Simulation summary

When the surface reaction CH<sub>2</sub>C(O)CHC(CH<sub>2</sub>)O* + O* ⟶ CH<sub>2</sub>C(O)CHC(CH)O* + OH* on the Pt(111) slab is calculated with r2SCAN+rVV10//rev-vdW-DF2 (remark: not checked against measurements), the reaction energy (each species adsorbed separately) is 0.31 eV.